First-principles data

lutetium copper oxide (LuCuO₂) (R3̄m) was studied in r2SCAN+U, where its D_calc equals 7.74 g/cm3 and its formation energy ΔE_cp relative to the most competing phases equals 24 meV atom⁻¹.
Experimentally, YNbO4 (β-fergusonite, C2/c) has a density of 5.57 g/cm³ (calculated from cell). yttrium niobate (P2/c) was studied in r2SCAN+rVV10, where its D_calc equals 5.62 g/cm3, its formation energy ΔE_cp relative to the most competing phases equals -115 meV atom⁻¹ and its E_coh per atom equals 7.27 eV per atom.
HfSbTe (P4/nmm) was studied in r2SCAN, where its D_calc equals 9.42 g/cm3, its formation energy ΔE_cp relative to the most competing phases equals 210 meV atom⁻¹, its E_coh per atom equals 4.25 eV per atom and its N(E_F) equals 0.43 per eV per atom.
Mo₃O₇F₂ (Amm2) was studied in r2SCAN, where its D_calc equals 4.31 g/cm3, its formation energy ΔE_cp relative to the most competing phases equals -23 meV atom⁻¹, its E_coh per atom equals 5.50 eV per atom and its N(E_F) equals 0.17 per eV per atom.
Within r2SCAN, GaTiS2 (P63/mmc) is found to have a D_calc of 3.75 g/cm3, an E_coh per atom of 4.40 eV per atom and a N(E_F) of 0.503 per eV per atom.
ZnHf2S4 (P-3m1) was studied in r2SCAN, where its D_calc equals 6.35 g/cm3, its formation energy ΔE_cp relative to the most competing phases equals 148 meV atom⁻¹, its E_coh per atom equals 5.11 eV per atom and its N(E_F) equals 0.42 per eV per atom.
Ge₅Te₄I (R3̄m) was studied in r2SCAN+rVV10, where its D_calc equals 6.16 g/cm3, its formation energy ΔE_cp relative to the most competing phases equals 139 meV atom⁻¹, its E_coh per atom equals 3.14 eV per atom and its N(E_F) equals 0.41 per eV per atom.
Within r2SCAN+rVV10, Cd₄Mn₅SbTe₈ (I4̄m2) is found to have a D_calc of 5.31 g/cm3, a formation energy ΔE_cp relative to the most competing phases of 80 meV atom⁻¹, an E_coh per atom of 2.95 eV per atom and a N(E_F) of 0.26 per eV per atom.
magnesium chromium sulfide (Mg₁₆Cr₃S₁₉) (I4/mmm) was studied in r2SCAN, where its D_calc equals 2.91 g/cm3, its formation energy ΔE_cp relative to the most competing phases equals 8 meV atom⁻¹, its E_coh per atom equals 4.01 eV per atom and its N(E_F) equals 0.07 per eV per atom.
Ti2Nb2V3Zn5 (P-6m2) was studied in r2SCAN, where its D_calc equals 7.08 g/cm3, its formation energy ΔE_cp relative to the most competing phases equals 38 meV atom⁻¹, its E_coh per atom equals 3.78 eV per atom and its N(E_F) equals 0.84 per eV per atom.
Fe5AlB2 (I4/mcm) was studied in r2SCAN, where its D_calc equals 6.68 g/cm3, its formation energy ΔE_cp relative to the most competing phases equals 93 meV atom⁻¹, its E_coh per atom equals 5.07 eV per atom and its N(E_F) equals 0.51 per eV per atom.
Within r2SCAN+U, Ba₄Sr₄PbFe₄Hf₂O₁₆Br₆ (P2/m) is found to have a D_calc of 5.87 g/cm3 and a formation energy ΔE_cp relative to the most competing phases of 43 meV atom⁻¹.
Sr₆PbFe₄O₁₀Br₄Cl₂ (P4̄m2) was studied in r2SCAN+U, where its D_calc equals 4.80 g/cm3 and its formation energy ΔE_cp relative to the most competing phases equals 48 meV atom⁻¹.
In the lab, Na2Mo2O7 (Cmce) shows a density of 3.53 g/cm³ (orthorhombic). Na2Mo2O7 (Cmce) was studied in r2SCAN, where its D_calc equals 3.71 g/cm3, its formation energy ΔE_cp relative to the most competing phases equals -18 meV atom⁻¹ and its E_coh per atom equals 5.23 eV per atom.
Within r2SCAN+rVV10, Hg2GaTe3Br (Pc) is found to have a D_calc of 6.62 g/cm3 and an E_coh per atom of 2.26 eV per atom.
Within r2SCAN, strontium gold scandium oxide (Sr₂AuScO₄) (I4/mcm) is found to have a D_calc of 6.04 g/cm3, a formation energy ΔE_cp relative to the most competing phases of 44 meV atom⁻¹ and an E_coh per atom of 5.54 eV per atom.
TiGeVO₆ (P4₂nm) was studied in r2SCAN+U, where its D_calc equals 5.00 g/cm3 and its formation energy ΔE_cp relative to the most competing phases equals 16 meV atom⁻¹.
NiH₁₀As₄O₁₆ (P1̄) was studied in r2SCAN+U+rVV10, where its D_calc equals 3.31 g/cm3 and its formation energy ΔE_cp relative to the most competing phases equals 13 meV atom⁻¹.
Within r2SCAN, strontium zinc aluminum germanide (SrZn₂Al₂Ge₂) (P3̄m1) is found to have a D_calc of 4.48 g/cm3, a formation energy ΔE_cp relative to the most competing phases of 152 meV atom⁻¹, an E_coh per atom of 3.02 eV per atom and a N(E_F) of 0.19 per eV per atom.
Within r2SCAN, MoGeSi (P3₂12) is found to have a D_calc of 7.70 g/cm3, a formation energy ΔE_cp relative to the most competing phases of 101 meV atom⁻¹ and an E_coh per atom of 4.94 eV per atom.
thallium rhenium technetium selenide (Tl₂ReTcSe₄) (R3̄) was studied in r2SCAN+rVV10, where its D_calc equals 8.34 g/cm3, its formation energy ΔE_cp relative to the most competing phases equals 15 meV atom⁻¹ and its E_coh per atom equals 4.27 eV per atom.
Ni₅SbAs (P4/mmm) was studied in r2SCAN, where its D_calc equals 9.07 g/cm3, its formation energy ΔE_cp relative to the most competing phases equals 12 meV atom⁻¹, its E_coh per atom equals 4.27 eV per atom and its N(E_F) equals 0.77 per eV per atom.
Cs₇Cu₇O₁₂(O₂)₂ (Cmcm) was studied in r2SCAN+U, where its D_calc equals 3.68 g/cm3 and its formation energy ΔE_cp relative to the most competing phases equals 59 meV atom⁻¹.
Within r2SCAN+rVV10, HfBeSi (P63/mmc) is found to have a D_calc of 8.57 g/cm3, a formation energy ΔE_cp relative to the most competing phases of -88 meV atom⁻¹, an E_coh per atom of 5.83 eV per atom and a N(E_F) of 0.12 per eV per atom.